DFT results

Formula; Symmetry; Functional; Mean distance from Co to its 2 nearest neighbours [Å]
orthorhombic Co3NiAu2Cu2N2; Fmmm, no. 69; r2SCAN; 1.887